First-principles data

According to r2SCAN, La3ScS4 (Pm-3m) has a formation energy per atom of -2.26 eV atom⁻¹.